DFT results

crystal	symmetry	system	functional	remark	result	observed
InNbO2F2	No. 33	-	HSE06	-	ΔH_f -2.52 eV atom⁻¹	-
Y8CoRhPd6Sb8	No. 216	(210) face	r2SCAN+rVV10	-	E_surf 1.45 J/m²	-
Cd4AsSe2I	No. 121	-	r2SCAN+rVV10	-	D_calc 5.50 g/cm³; E_coh 2.43 eV atom⁻¹	-
BaTi2PdAs4	No. 2	-	r2SCAN	-	mean atomic volume 21.3 Å3/atom	-
FePtIrTe5	P3m1	element: Fe	r2SCAN, calibrated	-	isomeric shift of the ⁵⁷Fe Mössbauer line 0.33 mm/s	-
NbGa3B2	No. 6	-	r2SCAN	-	ΔH_f -0.30 eV atom⁻¹	-
GeS2	No. 227	(100) face	r2SCAN	-	ionization potential 6.31 eV	-
MnC6O2N10H8	No. 41	-	HSE06	-	computed smallest direct band-gap energy E_g,dir 4.29 eV	-
low quartz (SiO2)	-	(01-11) face	r2SCAN	-	ionization potential 8.31 eV	SiO2 (amorphous): ionisation energy = 9.4 eV
GeC	No. 71	-	r2SCAN+rVV10	-	ΔH_f 0.30 eV atom⁻¹	-
AuV3O6	No. 12	-	r2SCAN+U	the magnetic order is undecided	magnetization M 0.32 μB/atom	-
monazite-type CaSeO4	P21/c	-	the RPA on formation and cohesion (on r2SCAN's orbitals)	-	RPA formation energy -1.88 eV atom⁻¹; cohesive energy in the random-phase approximation 4.18 eV atom⁻¹	CaSeO4 (phase not stated): formation enthalpy = -265.25 kcal/mol (298 K)
K4TlAgS4	I222	-	an optimally tuned hybrid (PBE-based, with a spin-orbit correction)	-	offset of the lowest direct gap above the band gap, calculated with the optimally tuned hybrid 0.00 eV	-
CoRh3Bi8	No. 1	double counting: fixed, bands: r2scan, kelvin: 600	r2SCAN+DMFT at 600 K with a fixed double counting, paramagnetic	-	DMFT gap in the paramagnetic phase 0.0 eV; mass enhancement m*/m from DFT+DMFT 1.11; DMFT electronic specific heat coefficient per formula unit 7.3 mJ/(mol K²); largest long-lived local moment along one axis in paramagnetic DMFT 0.07 μB; largest DMFT instantaneous local moment m_inst along the spin quantisation axis 1.36 μB	-
K4Re2OCl10	No. 139	-	HSE06	-	computed smallest direct band-gap energy E_g,dir 2.67 eV	-
BeB2O4	No. 7	-	r2SCAN	-	D_calc 3.20 g/cm³; energy relative to competing phases 37 meV atom⁻¹; E_coh 6.60 eV atom⁻¹	-
BaCdInBi2	No. 166	-	r2SCAN+rVV10	-	shear modulus μ 16 GPa; elastic modulus 42 GPa	-
Li2Ti3VN6	No. 12	-	PBEsol	-	shear modulus μ 175 GPa; elastic modulus 415 GPa	-
K2BaCu4F16	P422	-	r2SCAN	-	D_calc 3.52 g/cm³; energy relative to competing phases 67 meV atom⁻¹; E_coh 3.68 eV atom⁻¹	-
Cu3Sb2	No. 139	-	r2SCAN+rVV10	-	mean atomic volume 17.2 Å3/atom	-
ZnGaSi2P4	No. 5	-	r2SCAN+rVV10	-	D_calc 3.40 g/cm³; energy relative to competing phases 33 meV atom⁻¹; E_coh 3.90 eV atom⁻¹	-
half-Heusler TiNiSn	F-43m	(210) surface, no spin	r2SCAN	-	E_surf 2.15 J/m²	-
InVO4	No. 2	-	HSE06	-	computed smallest direct band-gap energy E_g,dir 3.77 eV	-
BaCu6Ga6	P4/mbm	-	r2SCAN	-	ΔH_f -0.21 eV atom⁻¹	-